With DFT (r2SCAN), we obtain for Zr2MoO6 (P21/c) an enthalpy of formation of -3.09 eV per atom.